Simulation summary

compound; symmetry; system; functional; remark; result
titanium zirconium molybdenum telluride Ti2ZrMoTe8; P2/m, #10; atomically thin sheet, 1 layer thick; PBEsol+DMFT; not the ground state; "maximum PM-phase persistent d-shell moment 1.369 Bohr magnetons; maximum short-time (τ = 0) d-shell moment 2.218 Bohr magnetons"
Ag-In compound AgIn8; I4/mmm, #139; (1 0 0) surface, film thickness 14.7 Å; HSE06; doubtful: it includes the strain energy of another functional's geometry; surface formation energy 0.44 J m⁻²
potassium sodium palladium selenide KNaPdSe2; Cmc21, #36; substitutional Ag impurity at the Pd site, 1 in every 6 substituted; PBEsol+DMFT; -; "maximum PM-phase persistent d-shell moment 0.026 Bohr magnetons; maximum short-time (τ = 0) d-shell moment 0.772 Bohr magnetons"
Y-Ru-Cu compound Y5RuCu4; -; film, in (110) orientation,, ca. 7 Å thick, outermost copper exchanged for palladium; LDA; -; work function 3.16 eV